Relaxed structures from a DFT study of these cases, among others:
- tricarbonyl(trimethylenemethane)ruthenium adsorbed on a full inhibitor layer of trimethoxy(propyl)silane (bound by Si(nPr)(OMe)3 → SiC6H15O3* + ½ H2; 1.4 per nm²) on bare Co(0001)
- the reaction Ru(tmm)(CO)3 → Ru(tmm)(CO)2* + CO* (Ru(tmm)(CO)3 = tricarbonyl(trimethylenemethane)ruthenium) at a full inhibitor layer of trimethoxy(propyl)silane (bound by Si(nPr)(OMe)3 → SiC6H15O3* + ½ H2; 1.4 per nm²) on bare Co(0001)
- the reaction Ru(tmm)(CO)3 → C7H5O3Ru* + H* (by C-H scission; Ru(tmm)(CO)3 = tricarbonyl(trimethylenemethane)ruthenium) at a full inhibitor layer of trimethoxy(propyl)silane (bound by Si(nPr)(OMe)3 → SiC6H15O3* + ½ H2; 1.4 per nm²) on bare Co(0001)
- the reaction Ru(tmm)(CO)3 → Ru(tmm)(CO)3* (between the inhibitors; Ru(tmm)(CO)3 = tricarbonyl(trimethylenemethane)ruthenium) at a full inhibitor layer of trimethoxy(propyl)silane (bound by Si(nPr)(OMe)3 → SiC6H15O3* + ½ H2; 1.4 per nm²) on bare Co(0001)
- the reaction [C3H9O3Si]* + Ru(tmm)(CO)3 → [C3H9O3Si]Ru(tmm)(CO)2* + CO (Ru(tmm)(CO)3 = tricarbonyl(trimethylenemethane)ruthenium) at a full inhibitor layer of trimethoxy(propyl)silane (bound by Si(nPr)(OMe)3 → SiC6H15O3* + ½ H2; 1.4 per nm²) on bare Co(0001)
- tricarbonyl(trimethylenemethane)ruthenium adsorbed on a full inhibitor layer of trimethoxy(propyl)silane (bound by Si(nPr)(OMe)3 → SiC6H15O3* + ½ H2; 1.4 per nm²), less one molecule per cell, on bare Co(0001)
- the reaction Ru(tmm)(CO)3 → Ru(tmm)(CO)2* + CO* (Ru(tmm)(CO)3 = tricarbonyl(trimethylenemethane)ruthenium) at a full inhibitor layer of trimethoxy(propyl)silane (bound by Si(nPr)(OMe)3 → SiC6H15O3* + ½ H2; 1.4 per nm²), less one molecule per cell, on bare Co(0001)
- the reaction Ru(tmm)(CO)3 → C7H5O3Ru* + H* (by C-H scission; Ru(tmm)(CO)3 = tricarbonyl(trimethylenemethane)ruthenium) at a full inhibitor layer of trimethoxy(propyl)silane (bound by Si(nPr)(OMe)3 → SiC6H15O3* + ½ H2; 1.4 per nm²), less one molecule per cell, on bare Co(0001)

They can include metastable forms and reference structures, such as a clean host or a free molecule. Learned potentials proposed many of the starting structures, and made any amorphous part.

A slab (C12Co112H30O6Si2, net moment 200.1 μB), relaxed in r2SCAN+rVV10 with the first 56 atoms held:
162
Lattice="13.0347 0 0 -6.5174 11.2884 0 0 0 25" pbc="T T F"
Co 3.724 0.537 6
Co 10.242 0.537 6
Co -0.466 1.344 6
Co 6.052 1.344 6
Co 1.862 2.15 6
Co 8.38 2.15 6
Co 4.19 2.957 6
Co 10.707 2.957 6
Co 0 3.763 6
Co 6.517 3.763 6
Co 2.328 4.569 6
Co 8.845 4.569 6
Co -1.862 5.375 6
Co 4.655 5.375 6
Co 0.465 6.182 6
Co 6.983 6.182 6
Co -3.724 6.988 6
Co 2.793 6.988 6
Co -1.397 7.794 6
Co 5.121 7.794 6
Co 0.931 8.601 6
Co 7.448 8.601 6
Co -3.259 9.407 6
Co 3.259 9.407 6
Co -0.931 10.213 6
Co 5.586 10.213 6
Co -5.121 11.02 6
Co 1.397 11.02 6
Co 5.121 0.269 8.001
Co 11.638 0.269 8.001
Co 0.931 1.075 8.001
Co 7.448 1.075 8.001
Co 3.259 1.881 8.001
Co 9.776 1.881 8.001
Co -0.931 2.688 8.001
Co 5.586 2.688 8.001
Co 1.397 3.494 8.001
Co 7.914 3.494 8.001
Co 3.724 4.3 8.001
Co 10.242 4.3 8.001
Co -0.465 5.107 8.001
Co 6.052 5.107 8.001
Co 1.862 5.913 8.001
Co 8.38 5.913 8.001
Co -2.328 6.719 8.001
Co 4.19 6.719 8.001
Co 0 7.526 8.001
Co 6.517 7.526 8.001
Co -4.19 8.332 8.001
Co 2.328 8.332 8.001
Co -1.862 9.138 8.001
Co 4.655 9.138 8.001
Co 0.466 9.945 8.001
Co 6.983 9.945 8.001
Co -3.724 10.751 8.001
Co 2.793 10.751 8.001
Co 10.246 0.535 10.04
Co -0.465 1.342 10.046
Co 0.484 6.187 10.048
Co -1.392 7.792 10.048
Co 5.123 7.79 10.048
Co 7.458 8.611 10.033
Co -0.933 10.208 10.047
Co 5.593 10.219 10.044
Co -5.108 11.028 10.045
Co 3.731 0.541 10.05
Co 6.059 1.341 10.054
Co 1.872 2.18 10.083
Co 8.389 2.166 10.059
Co 4.2 2.967 10.058
Co 10.715 2.973 10.086
Co 0.03 3.758 10.086
Co 6.528 3.77 10.073
Co 2.34 4.578 10.075
Co 8.874 4.575 10.127
Co -1.867 5.362 10.061
Co 4.66 5.394 10.078
Co 6.998 6.169 10.069
Co -3.735 6.99 10.059
Co 2.812 7.002 10.111
Co 0.949 8.602 10.076
Co -3.253 9.408 10.063
Co 3.248 9.403 10.062
Co 1.401 11.029 10.053
Co 0.951 1.06 11.948
Co -0.485 5.132 11.939
Co 6.553 7.553 11.926
Co 4.654 9.16 11.941
Co 5.124 0.264 11.979
Co 11.637 0.256 11.969
Co 7.458 1.07 11.984
Co 3.276 1.849 11.969
Co 9.802 1.851 12.001
Co -0.907 2.659 11.983
Co 5.561 2.668 11.977
Co 7.909 3.458 12.022
Co 3.755 4.3 12.01
Co 1.865 5.897 12.018
Co -2.354 6.739 11.965
Co -0.028 7.517 11.961
Co -4.179 8.33 11.985
Co -1.868 9.141 11.994
Co 7.001 9.945 11.966
Co 0.438 9.966 11.951
Co -3.718 10.747 11.987
Co 2.793 10.761 11.972
Co 1.399 3.502 12.123
Co 10.285 4.314 12.141
Co 6.078 5.093 12.058
Co 8.355 5.908 12.109
Co 4.256 6.746 12.05
Co 2.283 8.333 12.078
C 7.424 4.766 13.438
H 7.834 3.699 13.683
C 2.413 4.864 13.732
H 0.988 3.115 13.896
H 3.48 4.52 13.886
Si 10.319 2.326 14.131
O 1.834 7.928 14.171
O 10.252 4.012 14.317
O 4.269 6.854 14.369
H 11.82 -0.001 14.518
C 1.521 3.893 14.525
Si 2.659 6.525 14.563
H 5.85 8.128 14.679
H 4.268 8.918 14.696
H 1.949 9.924 14.703
O 11.828 2.072 14.82
H 6.744 6.246 14.839
C 7.168 5.243 14.851
H -1.98 5.803 14.892
H 0.324 0.716 15.011
H 0.676 4.435 14.954
C 4.814 8.019 15.004
H 3.045 2.481 15.108
C 1.485 9.005 15.068
H 0.401 9.125 15.057
C 12.277 0.772 15.156
O 9.238 1.653 15.196
H 5.269 4.255 15.165
C -2.171 4.815 15.32
H 8.138 5.316 15.362
C 2.282 3.106 15.583
H 6.661 3.275 15.62
C 6.257 4.291 15.627
H -1.234 4.367 15.657
H 1.61 2.455 16.145
H 4.767 7.9 16.089
H 1.834 8.786 16.077
H 12.037 0.544 16.201
H 10.191 4.918 16.177
O 2.439 6.385 16.186
H 0.36 6.641 16.196
H 2.782 3.783 16.279
C 9.271 1.958 16.582
H 6.141 4.615 16.664
H 8.712 2.877 16.789
C 1.182 6.308 16.839
H 10.295 2.085 16.95
H 8.801 1.138 17.128
H 0.988 5.279 17.152
H 1.206 6.945 17.726

A slab (C19Co112H36O9RuSi2, net moment 198.7 μB), relaxed in r2SCAN+rVV10 with the first 56 atoms held:
179
Lattice="13.0347 0 0 -6.5174 11.2884 0 0 0 27.5" pbc="T T F"
Co 3.724 0.537 6
Co 10.242 0.537 6
Co -0.466 1.344 6
Co 6.052 1.344 6
Co 1.862 2.15 6
Co 8.38 2.15 6
Co 4.19 2.957 6
Co 10.707 2.957 6
Co 0 3.763 6
Co 6.517 3.763 6
Co 2.328 4.569 6
Co 8.845 4.569 6
Co -1.862 5.375 6
Co 4.655 5.375 6
Co 0.465 6.182 6
Co 6.983 6.182 6
Co -3.724 6.988 6
Co 2.793 6.988 6
Co -1.397 7.794 6
Co 5.121 7.794 6
Co 0.931 8.601 6
Co 7.448 8.601 6
Co -3.259 9.407 6
Co 3.259 9.407 6
Co -0.931 10.213 6
Co 5.586 10.213 6
Co -5.121 11.02 6
Co 1.397 11.02 6
Co 5.121 0.269 8.001
Co 11.638 0.269 8.001
Co 0.931 1.075 8.001
Co 7.448 1.075 8.001
Co 3.259 1.881 8.001
Co 9.776 1.881 8.001
Co -0.931 2.688 8.001
Co 5.586 2.688 8.001
Co 1.397 3.494 8.001
Co 7.914 3.494 8.001
Co 3.724 4.3 8.001
Co 10.242 4.3 8.001
Co -0.465 5.107 8.001
Co 6.052 5.107 8.001
Co 1.862 5.913 8.001
Co 8.38 5.913 8.001
Co -2.328 6.719 8.001
Co 4.19 6.719 8.001
Co 0 7.526 8.001
Co 6.517 7.526 8.001
Co -4.19 8.332 8.001
Co 2.328 8.332 8.001
Co -1.862 9.138 8.001
Co 4.655 9.138 8.001
Co 0.466 9.945 8.001
Co 6.983 9.945 8.001
Co -3.724 10.751 8.001
Co 2.793 10.751 8.001
Co 3.702 0.542 10.029
Co 10.247 0.566 10.046
Co -0.45 1.361 10.021
Co 6.082 1.377 10.031
Co 0.014 3.772 10.044
Co 6.536 3.761 10.042
Co 7.004 6.191 10.022
Co 5.112 7.784 10.038
Co -3.253 9.437 10.045
Co 3.251 9.402 10.027
Co -0.919 10.198 10.017
Co 5.6 10.223 10.026
Co 1.374 11.018 10.038
Co 8.395 2.135 10.095
Co 1.856 2.185 10.069
Co 4.201 2.963 10.063
Co 10.683 2.984 10.099
Co 2.324 4.59 10.08
Co 8.861 4.572 10.1
Co -1.882 5.369 10.072
Co 4.658 5.388 10.053
Co 0.484 6.199 10.063
Co -3.72 7.009 10.053
Co 2.801 6.99 10.114
Co -1.387 7.788 10.064
Co 0.94 8.594 10.101
Co 7.443 8.634 10.052
Co -5.125 11.02 10.125
Co 5.138 0.313 11.857
Co 11.689 0.263 11.909
Co -0.932 2.712 11.933
Co -0.497 5.113 11.924
Co 6.077 5.082 11.912
Co 6.521 7.512 11.924
Co -4.158 8.387 11.943
Co 4.665 9.176 11.927
Co 2.782 10.77 11.892
Co 0.931 1.084 11.997
Co 3.232 1.85 11.959
Co 5.571 2.727 12.014
Co 7.943 3.447 11.982
Co 3.712 4.277 11.971
Co 8.342 5.95 11.993
Co -2.384 6.7 12.038
Co 4.254 6.706 12.037
Co -0.022 7.482 12.031
Co 2.36 8.392 12.029
Co -1.833 9.147 11.992
Co 7.434 1.049 12.099
Co 9.808 1.834 12.09
Co 1.376 3.54 12.082
Co 1.851 5.96 12.146
Co 0.453 9.953 12.05
Co 6.991 9.894 12.163
Co -3.644 10.76 12.176
Co 10.246 4.317 12.295
H 5.974 8.848 12.975
C 6.094 1.201 13.473
C 9.655 5.739 13.488
C -0.653 8.932 13.544
C 2.289 4.695 13.583
C -4.697 9.645 13.553
C 2.177 0.763 13.739
H 8.508 5.656 13.68
H 1.083 0.986 13.867
H 0.784 3.135 13.929
H 3.324 4.441 13.927
H -4.507 8.659 14.019
O 5.651 2.156 14.129
O -0.288 7.888 14.106
O 2.341 8.382 14.083
H 2.773 1.549 14.21
Si 2.581 6.711 14.211
O 4.259 6.688 14.189
C -4.034 10.704 14.234
Ru -1.202 10.687 14.191
H 11.451 0.006 14.27
O 10.105 1.574 14.29
Si 10.026 3.278 14.253
C 1.297 3.973 14.489
H -2.553 7.457 14.472
H 0.451 4.627 14.712
H 5.317 4.951 14.655
C -2.876 6.446 14.749
H 2.64 10.312 14.674
H 4.083 9.258 14.802
C 11.167 0.853 14.906
C 2.999 9.315 14.941
O 8.556 3.539 14.975
C 5.161 5.971 15.028
H 6.119 6.494 15.011
H 12.044 1.487 15.06
H -1.972 5.952 15.103
O -1.781 3.704 15.283
C -3.038 10.49 15.282
H 8.278 7.187 15.543
H 7.976 1.646 15.617
H 2.863 2.943 15.605
H -3.093 9.501 15.738
C 1.881 3.392 15.775
O 2.205 6.437 15.784
C -0.217 10.705 15.763
H 10.824 0.465 15.87
C 9.125 6.574 15.865
C 8.007 2.678 15.969
H 4.769 5.939 16.047
H 2.747 9.104 15.982
H -3.026 11.27 16.045
H 1.228 2.624 16.196
H 6.989 3.007 16.173
H 8.733 5.599 16.155
H 0.206 6.255 16.312
H 0.841 7.901 16.365
H 2.013 4.185 16.51
C 1.09 6.855 16.551
C -1.818 3.671 16.698
H -3.468 7.057 16.741
O 0.451 10.667 16.709
H 8.592 2.72 16.893
H 11.06 2.655 17.079
H -0.857 4.032 17.071
H 10.426 4.317 17.091
H 1.341 6.719 17.605

A slab (C13Co112H21O6RuSi, net moment 199.3 μB), relaxed in r2SCAN+rVV10 with the first 56 atoms held:
154
Lattice="13.0347 0 0 -6.5174 11.2884 0 0 0 25" pbc="T T F"
Co 3.724 0.537 6
Co 10.242 0.537 6
Co -0.466 1.344 6
Co 6.052 1.344 6
Co 1.862 2.15 6
Co 8.38 2.15 6
Co 4.19 2.957 6
Co 10.707 2.957 6
Co 0 3.763 6
Co 6.517 3.763 6
Co 2.328 4.569 6
Co 8.845 4.569 6
Co -1.862 5.375 6
Co 4.655 5.375 6
Co 0.465 6.182 6
Co 6.983 6.182 6
Co -3.724 6.988 6
Co 2.793 6.988 6
Co -1.397 7.794 6
Co 5.121 7.794 6
Co 0.931 8.601 6
Co 7.448 8.601 6
Co -3.259 9.407 6
Co 3.259 9.407 6
Co -0.931 10.213 6
Co 5.586 10.213 6
Co -5.121 11.02 6
Co 1.397 11.02 6
Co 5.121 0.269 8.001
Co 11.638 0.269 8.001
Co 0.931 1.075 8.001
Co 7.448 1.075 8.001
Co 3.259 1.881 8.001
Co 9.776 1.881 8.001
Co -0.931 2.688 8.001
Co 5.586 2.688 8.001
Co 1.397 3.494 8.001
Co 7.914 3.494 8.001
Co 3.724 4.3 8.001
Co 10.242 4.3 8.001
Co -0.465 5.107 8.001
Co 6.052 5.107 8.001
Co 1.862 5.913 8.001
Co 8.38 5.913 8.001
Co -2.328 6.719 8.001
Co 4.19 6.719 8.001
Co 0 7.526 8.001
Co 6.517 7.526 8.001
Co -4.19 8.332 8.001
Co 2.328 8.332 8.001
Co -1.862 9.138 8.001
Co 4.655 9.138 8.001
Co 0.466 9.945 8.001
Co 6.983 9.945 8.001
Co -3.724 10.751 8.001
Co 2.793 10.751 8.001
Co 10.251 0.554 10.039
Co -0.468 1.354 10.047
Co 1.851 2.171 10.05
Co 4.19 2.961 10.027
Co 0.004 3.77 10.047
Co 6.539 3.755 10.039
Co -1.861 5.357 10.034
Co 4.638 5.383 10.042
Co 6.968 6.196 10.032
Co -1.372 7.836 10.024
Co 5.602 10.227 10.037
Co -5.105 11.021 10.047
Co 1.401 11.022 10.045
Co 3.726 0.527 10.051
Co 6.047 1.331 10.052
Co 8.381 2.163 10.058
Co 10.699 2.984 10.073
Co 2.304 4.583 10.091
Co 8.858 4.568 10.105
Co 0.483 6.197 10.073
Co -3.731 6.999 10.054
Co 2.795 6.988 10.136
Co 5.114 7.787 10.063
Co 0.969 8.613 10.08
Co 7.458 8.603 10.081
Co -3.253 9.388 10.099
Co 3.268 9.407 10.062
Co -0.924 10.221 10.102
Co 0.923 1.055 11.939
Co 3.236 1.875 11.918
Co 5.571 2.662 11.939
Co 6.026 5.066 11.898
Co -2.249 6.743 11.865
Co 4.706 9.167 11.938
Co 2.807 10.795 11.94
Co 5.084 0.3 12.033
Co 11.643 0.286 11.972
Co 7.445 1.056 11.954
Co 9.787 1.896 11.971
Co -0.974 2.702 11.95
Co 3.721 4.249 11.963
Co -0.459 5.126 12.006
Co 8.278 5.854 12.003
Co 4.269 6.713 12.05
Co 6.551 7.536 12.039
Co 0.046 7.551 11.98
Co 0.482 9.958 12.012
Co 6.999 9.961 11.976
Co -3.723 10.734 12.019
Co 7.879 3.441 12.055
Co 1.362 3.459 12.099
Co -4.197 8.294 12.126
Co 2.403 8.385 12.062
Co -1.855 9.152 12.126
Co 1.839 5.921 12.215
Co 10.223 4.341 12.278
C 2.356 4.547 13.497
C -1.54 5.361 13.53
C 7.836 7.335 13.526
C 8.805 4.603 13.663
C -0.467 8.908 13.734
H 0.742 3.059 13.774
H 3.42 4.371 13.829
C -2.345 10.475 13.757
H 4.912 0.01 13.944
Ru -3.334 6.412 13.95
H 0.241 9.75 13.938
H -0.057 7.973 14.135
Si 2.584 6.702 14.195
O 2.398 8.392 14.163
C -1.828 9.173 14.165
H -3.314 10.742 14.201
O 8.098 3.851 14.299
O 4.254 6.608 14.251
C 1.467 3.711 14.393
H 5.704 5.161 14.567
O 7.565 7.316 14.717
H 4.25 9.198 14.689
H 2.954 2.186 14.767
O -1.438 5.336 14.756
H 0.756 4.344 14.928
C -2.591 8.212 14.948
H 2.834 10.273 14.851
C 3.198 9.252 14.986
C 5.021 5.79 15.146
C 2.215 2.773 15.323
H -3.48 8.647 15.403
H 4.36 5.161 15.745
O 2.088 6.31 15.71
H -1.966 7.705 15.689
H 1.532 2.08 15.818
H 5.608 6.436 15.795
H 3.102 8.954 16.033
H 2.739 3.347 16.091
H 0.121 6.373 16.346
H 0.933 7.954 16.273
C 1.069 6.893 16.505
H 1.359 6.797 17.553

A slab (C13Co112H21O6RuSi, net moment 198.7 μB), relaxed in r2SCAN+rVV10 with the first 56 atoms held:
154
Lattice="13.0347 0 0 -6.5174 11.2884 0 0 0 25" pbc="T T F"
Co 3.724 0.537 6
Co 10.242 0.537 6
Co -0.466 1.344 6
Co 6.052 1.344 6
Co 1.862 2.15 6
Co 8.38 2.15 6
Co 4.19 2.957 6
Co 10.707 2.957 6
Co 0 3.763 6
Co 6.517 3.763 6
Co 2.328 4.569 6
Co 8.845 4.569 6
Co -1.862 5.375 6
Co 4.655 5.375 6
Co 0.465 6.182 6
Co 6.983 6.182 6
Co -3.724 6.988 6
Co 2.793 6.988 6
Co -1.397 7.794 6
Co 5.121 7.794 6
Co 0.931 8.601 6
Co 7.448 8.601 6
Co -3.259 9.407 6
Co 3.259 9.407 6
Co -0.931 10.213 6
Co 5.586 10.213 6
Co -5.121 11.02 6
Co 1.397 11.02 6
Co 5.121 0.269 8.001
Co 11.638 0.269 8.001
Co 0.931 1.075 8.001
Co 7.448 1.075 8.001
Co 3.259 1.881 8.001
Co 9.776 1.881 8.001
Co -0.931 2.688 8.001
Co 5.586 2.688 8.001
Co 1.397 3.494 8.001
Co 7.914 3.494 8.001
Co 3.724 4.3 8.001
Co 10.242 4.3 8.001
Co -0.465 5.107 8.001
Co 6.052 5.107 8.001
Co 1.862 5.913 8.001
Co 8.38 5.913 8.001
Co -2.328 6.719 8.001
Co 4.19 6.719 8.001
Co 0 7.526 8.001
Co 6.517 7.526 8.001
Co -4.19 8.332 8.001
Co 2.328 8.332 8.001
Co -1.862 9.138 8.001
Co 4.655 9.138 8.001
Co 0.466 9.945 8.001
Co 6.983 9.945 8.001
Co -3.724 10.751 8.001
Co 2.793 10.751 8.001
Co 3.724 0.538 10.038
Co 10.247 0.539 10.037
Co -0.466 1.348 10.037
Co 6.049 1.327 10.046
Co 8.387 2.15 10.045
Co 1.851 2.17 10.048
Co 4.195 2.966 10.03
Co 6.528 3.751 10.036
Co -1.847 5.377 10.037
Co 7.002 6.168 10.049
Co -3.751 6.974 10.031
Co 5.11 7.782 10.042
Co 7.44 8.626 10.04
Co 1.385 11.012 10.049
Co 10.708 2.964 10.051
Co 0.013 3.774 10.062
Co 2.318 4.587 10.099
Co 8.853 4.583 10.089
Co 4.653 5.385 10.059
Co 0.481 6.193 10.089
Co 2.788 6.983 10.143
Co -1.403 7.819 10.081
Co 0.944 8.599 10.089
Co -3.237 9.393 10.084
Co 3.251 9.4 10.054
Co -0.944 10.205 10.125
Co 5.603 10.219 10.057
Co -5.113 11.004 10.069
Co 0.92 1.063 11.937
Co 3.238 1.892 11.911
Co -0.941 2.685 11.944
Co 5.593 2.679 11.943
Co 6.069 5.057 11.936
Co 6.536 7.497 11.907
Co 4.675 9.163 11.922
Co 2.8 10.788 11.937
Co 5.097 0.321 12.019
Co 11.637 0.28 11.966
Co 7.448 1.069 11.961
Co 9.773 1.88 11.969
Co 7.916 3.459 11.981
Co 3.74 4.252 11.985
Co 10.244 4.27 12.005
Co -0.489 5.104 12.043
Co -2.363 6.705 11.955
Co 4.27 6.708 12.046
Co -0.005 7.548 12.007
Co -4.233 8.327 11.964
Co 0.464 9.954 12.016
Co -3.691 10.771 11.982
Co 1.37 3.477 12.096
Co 8.351 5.851 12.138
Co 2.366 8.38 12.057
Co 6.982 9.963 12.082
Co 1.834 5.927 12.227
Co -1.88 9.154 12.296
C -1.56 5.718 13.385
C 2.366 4.562 13.509
H 0.782 3.064 13.836
C -4.853 8.573 13.836
C -0.421 9.08 13.833
C -2.262 10.702 13.797
H 4.997 0.257 13.896
H 3.43 4.422 13.859
H 0.33 9.913 13.908
C 8.372 5.599 13.955
Ru -3.48 7.311 14.087
Si 2.597 6.728 14.188
O 4.268 6.683 14.19
O 2.37 8.411 14.165
H -3.215 11.01 14.245
H -0.01 8.181 14.292
O 7.355 9.332 14.282
C 1.486 3.74 14.433
C -1.72 9.467 14.352
O -1.832 5.868 14.571
H 4.204 9.274 14.67
H 2.979 2.235 14.835
H 5.477 5.093 14.76
O 8.098 4.959 14.911
H 2.758 10.296 14.871
H 0.773 4.382 14.955
C 3.156 9.286 14.985
C 5.176 6.084 15.113
H 6.061 6.718 15.177
C -2.436 8.679 15.332
C 2.264 2.852 15.389
O 2.199 6.337 15.738
H 1.602 2.189 15.947
H -1.795 8.048 15.948
H -3.159 9.249 15.914
H 0.138 6.325 16.042
H 3.089 8.971 16.029
H 2.822 3.469 16.098
H 4.702 6.004 16.093
H 0.953 7.859 16.424
C 1.052 6.768 16.451
H 1.163 6.453 17.489

A slab (C13Co112H21O6RuSi, net moment 198.7 μB), relaxed in r2SCAN+rVV10 with the first 56 atoms held:
154
Lattice="13.0347 0 0 -6.5174 11.2884 0 0 0 25" pbc="T T F"
Co 3.724 0.537 6
Co 10.242 0.537 6
Co -0.466 1.344 6
Co 6.052 1.344 6
Co 1.862 2.15 6
Co 8.38 2.15 6
Co 4.19 2.957 6
Co 10.707 2.957 6
Co 0 3.763 6
Co 6.517 3.763 6
Co 2.328 4.569 6
Co 8.845 4.569 6
Co -1.862 5.375 6
Co 4.655 5.375 6
Co 0.465 6.182 6
Co 6.983 6.182 6
Co -3.724 6.988 6
Co 2.793 6.988 6
Co -1.397 7.794 6
Co 5.121 7.794 6
Co 0.931 8.601 6
Co 7.448 8.601 6
Co -3.259 9.407 6
Co 3.259 9.407 6
Co -0.931 10.213 6
Co 5.586 10.213 6
Co -5.121 11.02 6
Co 1.397 11.02 6
Co 5.121 0.269 8.001
Co 11.638 0.269 8.001
Co 0.931 1.075 8.001
Co 7.448 1.075 8.001
Co 3.259 1.881 8.001
Co 9.776 1.881 8.001
Co -0.931 2.688 8.001
Co 5.586 2.688 8.001
Co 1.397 3.494 8.001
Co 7.914 3.494 8.001
Co 3.724 4.3 8.001
Co 10.242 4.3 8.001
Co -0.465 5.107 8.001
Co 6.052 5.107 8.001
Co 1.862 5.913 8.001
Co 8.38 5.913 8.001
Co -2.328 6.719 8.001
Co 4.19 6.719 8.001
Co 0 7.526 8.001
Co 6.517 7.526 8.001
Co -4.19 8.332 8.001
Co 2.328 8.332 8.001
Co -1.862 9.138 8.001
Co 4.655 9.138 8.001
Co 0.466 9.945 8.001
Co 6.983 9.945 8.001
Co -3.724 10.751 8.001
Co 2.793 10.751 8.001
Co 3.724 0.54 10.04
Co 10.238 0.548 10.041
Co 6.051 1.338 10.039
Co -0.462 1.351 10.033
Co 1.863 2.172 10.049
Co 8.377 2.154 10.05
Co 10.716 2.93 10.043
Co 4.192 2.967 10.032
Co 8.838 4.583 10.047
Co -1.847 5.396 10.019
Co -3.251 9.407 10.045
Co 5.591 10.222 10.038
Co -5.111 11.022 10.043
Co 1.396 11.023 10.043
Co 0.005 3.766 10.094
Co 6.515 3.773 10.053
Co 2.319 4.586 10.078
Co 4.665 5.404 10.079
Co 0.492 6.176 10.074
Co 6.998 6.179 10.1
Co -3.709 6.997 10.12
Co 2.801 6.986 10.145
Co -1.398 7.792 10.072
Co 5.137 7.787 10.097
Co 0.946 8.599 10.057
Co 7.455 8.601 10.07
Co 3.26 9.4 10.054
Co -0.937 10.205 10.054
Co 0.915 1.068 11.935
Co 3.267 1.844 11.942
Co 5.569 2.636 11.944
Co 10.263 4.285 11.907
Co 0.443 9.966 11.946
Co 2.809 10.807 11.944
Co 5.124 0.267 11.971
Co 11.632 0.309 11.961
Co 7.455 1.073 11.966
Co 9.748 1.908 12.043
Co 7.885 3.469 12.011
Co 3.73 4.268 11.954
Co -0.48 5.097 12.048
Co 6.031 5.071 12.014
Co 0.016 7.513 11.951
Co 6.586 7.534 12.032
Co 2.307 8.415 12.034
Co -1.865 9.138 12.02
Co 4.669 9.181 11.952
Co 6.958 9.993 11.97
Co -3.733 10.779 11.991
Co -0.939 2.693 12.057
Co 1.414 3.438 12.084
Co 8.453 5.913 12.1
Co -2.262 6.741 12.082
Co 4.233 6.772 12.092
Co -4.235 8.398 12.073
Co 1.824 5.915 12.23
H -3.299 9.524 13.021
C -1.524 3.997 13.347
C 2.408 4.541 13.465
C 8.11 7.283 13.531
C 7.287 4.215 13.729
H 3.489 4.54 13.799
H 0.968 2.957 13.927
H 7.123 7.286 14.041
Ru 9.133 4.032 14.141
O 6.198 4.568 14.145
C -2.484 7.076 14.072
O 1.938 8.506 14.11
Si 2.334 6.859 14.177
C 9.143 6.67 14.314
O 4.005 6.794 14.276
H -2.332 8.127 14.338
C 1.647 3.688 14.463
O -1.673 4.099 14.563
H -1.769 6.456 14.61
H 3.245 2.269 14.804
H 3.365 9.829 14.856
H 1.677 10.38 14.909
H 0.931 4.295 15.018
C 2.334 9.52 15.047
H 5.253 8.231 15.099
C 8.854 2.706 15.415
C 2.55 2.886 15.385
C 8.861 5.745 15.404
C 4.811 7.265 15.359
H 5.598 6.532 15.536
O 1.866 6.448 15.701
H 7.85 5.78 15.804
H 0.132 7.612 15.777
H 1.967 2.226 16.028
H 3.138 3.56 16.012
O 8.623 1.82 16.118
H -0.088 5.88 16.108
H 2.238 9.14 16.065
H 9.624 5.698 16.178
C 0.586 6.732 16.245
H 4.201 7.365 16.258
H 0.701 6.919 17.314
